Simulation summary

Compound & Space group & Case & Theory & Remark & ε$_s$ & experiment \\
\hline
half-Heusler CoTiAs & - & - & GGA-PBEsol & - & 29.1 & - \\
Bi$_2$UO$_6$ & P$\bar{3}$m1 & - & r²SCAN & - & 46.1 & - \\
Ba2UZnO6 & Fm-3m & +4.5% biaxial strain in the (001) plane & r²SCAN & doubtful: two programs disagree under PBEsol & 79.8 & - \\
O3-CoNaO$_2$ & - & uniaxial [1$\bar{1}$00] strain of -1% & GGA-PBEsol & doubtful & 10.9 & - \\
BiGaCo$_2$Nb$_2$ & I$\bar{4}$2d & - & GGA-PBEsol & doubtful & 36.2 & - \\
scheelite-type ReRbO$_4$ & - & - & GGA-PBEsol & - & 5.3 & - \\
CdAl2Te4 & P-42m & - & GGA-PBEsol & - & 11.0 & - \\
rock-salt RbF & Fm$\bar{3}$m & +2% axial strain along [001] at fixed cross-section & GGA-PBEsol & - & 7.3 & unstrained RbF (NaCl structure, Fm-3m): static permittivity = 6.5 (300 K, 500 Hz to 20 MHz) \\